Calculated properties

At the PBE0-D3(BJ) on a saddle from the learned potential OrbMol-v2 level, the gas-phase conversion of MoHF<sub>5</sub> to MoH<sub>2</sub>F<sub>4</sub> via protonolysis by H<sub>2</sub> with release of HF (remark: not checked against measurements; DFT didn't confirm this saddle) shows an E<sub>el</sub>(TS) − ΣE_el(isolated reactants) for the singlet path of 83.0 kJ mol⁻¹.

According to PW6B95-D3(BJ) on a saddle from the learned potential OrbMol-v2, the insertion channel of the gas-phase SiF<sub>2</sub> + ZrF<sub>4</sub> reaction leading to Zr(SiF<sub>3</sub>)F<sub>3</sub> (remark: not checked against measurements; DFT didn't confirm this saddle) has a transition-state energy without ZPE or thermal corrections vs. the free reactants (singlet route, step 2 of 2) of -66.0 kJ mol⁻¹.

At the PBE0-D3(BJ) on a saddle from the learned potential OrbMol-v2 level, the gas-phase ligand exchange WO2Cl2 + Al(C2H5)3 → WO2(C2H5)Cl + Al(C2H5)2Cl (remark: not checked against measurements; DFT didn't confirm this saddle) shows an E<sub>el</sub>(TS) − ΣE_el(isolated reactants) for the singlet path of -58.7 kJ mol⁻¹.

At the PW6B95-D3(BJ) on a saddle from the learned potential OrbMol-v2 level, the gas-phase ligand exchange TiH(N(CH3)2)2Cl + SiH4 → TiH2(N(CH3)2)2 + SiH3Cl (remark: not checked against measurements; DFT didn't confirm this saddle) shows a transition-state energy without ZPE or thermal corrections vs. the free reactants (singlet route, step 2 of 2) of 98.1 kJ mol⁻¹.

At the PBE0-D3(BJ) on a saddle from the learned potential OrbMol-v2 level, the gas-phase protolysis Rh(hfac)(CO)2 + (CH3)2NNH2 → Rh(CH3N(CH3)NH)(CO)2 + Hhfac (Hhfac: hexafluoroacetylacetone (enol), hfac: hexafluoroacetylacetonate) (remark: not checked against measurements; DFT didn't confirm this saddle) shows a transition-state energy without ZPE or thermal corrections vs. the free reactants (singlet route, step 2 of 2) of 9.9 kJ mol⁻¹.

At the PW6B95-D3(BJ) on a saddle from the learned potential OrbMol-v2 level, F + SiH<sub>3</sub>N(CH<sub>3</sub>)<sub>2</sub> → HF + SiH<sub>2</sub>N(CH<sub>3</sub>)<sub>2</sub> (abstraction, gas phase) (remark: not checked against measurements; DFT didn't confirm this saddle) shows an electronic energy of the doublet transition state relative to the separated reactants of -13.8 kJ mol⁻¹.

According to ωB97M-V on a saddle from the learned potential OrbMol-v2, the gas-phase insertion MoBr4 + SiCl2 → Mo(SiBrCl2)Br3 (remark: not checked against measurements; DFT didn't confirm this saddle) has an E(TS2) − E(separated reactants), triplet path, step 2 of 2 of -86.4 kJ mol⁻¹.

According to PBE0-D3(BJ) on a saddle from the learned potential OrbMol-v2, the ligand-exchange pathway from NbI<sub>5</sub> + Al(C<sub>2</sub>H<sub>5</sub>)<sub>3</sub> to Nb(C<sub>2</sub>H<sub>5</sub>)I<sub>4</sub> + Al(C<sub>2</sub>H<sub>5</sub>)<sub>2</sub>I in the gas phase (remark: not checked against measurements; DFT didn't confirm this saddle) has a transition-state energy without ZPE or thermal corrections vs. the free reactants (singlet route, step 2 of 2) of -69.1 kJ mol⁻¹.

According to PBE0-D3(BJ) on a saddle from the learned potential OrbMol-v2, gas-phase ligand exchange between Mo(CH2CHCH2)4 and AlCl3 to form Mo(CH2CHCH2)3Cl and Al(CH2CHCH2)Cl2 (remark: not checked against measurements; DFT didn't confirm this saddle) has a transition-state energy without ZPE or thermal corrections vs. the free reactants (singlet route, step 1 of 2) of -27.9 kJ mol⁻¹.

At the PW6B95-D3(BJ) on a saddle from the learned potential OrbMol-v2 level, the ligand-exchange pathway from HfI<sub>4</sub> + Al(C<sub>2</sub>H<sub>5</sub>)<sub>3</sub> to Hf(C<sub>2</sub>H<sub>5</sub>)I<sub>3</sub> + Al(C<sub>2</sub>H<sub>5</sub>)<sub>2</sub>I in the gas phase (remark: not checked against measurements; DFT didn't confirm this saddle) shows a transition-state energy without ZPE or thermal corrections vs. the free reactants (singlet route, step 2 of 2) of -64.6 kJ mol⁻¹.

According to ωB97M-V on a saddle from the learned potential OrbMol-v2, the gas-phase oxidative addition IrCp + CH4 → IrH(CH3)Cp (remark: not checked against measurements; DFT didn't confirm this saddle; strong spin-orbit coupling is left out) has a transition-state energy without ZPE or thermal corrections vs. the free reactants (singlet route, step 1 of 2) of 33.4 kJ mol⁻¹ and an E(TS1) − E(separated reactants), triplet path, step 1 of 2 of -4.7 kJ mol⁻¹.

According to r²SCAN-D4 on a saddle from the learned potential OrbMol-v2, F + SiH<sub>2</sub>Cl<sub>2</sub> → HF + SiHCl<sub>2</sub> (abstraction, gas phase) (remark: not checked against measurements; DFT didn't confirm this saddle) has an electronic energy of the doublet transition state relative to the separated reactants of -8.8 kJ mol⁻¹.

According to PW6B95-D3(BJ) on a saddle from the learned potential OrbMol-v2, the gas-phase oxidative addition RhCl(CO)2 + Cl2 → RhCl3(CO)2 (remark: not checked against measurements; DFT didn't confirm this saddle) has an E<sub>el</sub>(TS) − ΣE_el(isolated reactants) for the singlet path of -23.3 kJ mol⁻¹.

At the ωB97M-V on a saddle from the learned potential OrbMol-v2 level, gas-phase ligand exchange between RuCl4 and Zn(C2H5)2 to form Ru(C2H5)Cl3 and Zn(C2H5)Cl (remark: not checked against measurements; DFT didn't confirm this saddle; a ground state's spin is unsure) shows an E<sub>el</sub>(TS) − ΣE_el(isolated reactants) for the singlet path of -22.7 kJ mol⁻¹.

According to PBE0-D3(BJ) on a saddle from the learned potential OrbMol-v2, the gas-phase abstraction SiH2I2 + F → SiHI2 + HF (remark: not checked against measurements; DFT didn't confirm this saddle) has an electronic energy of the doublet transition state relative to the separated reactants of -1.2 kJ mol⁻¹.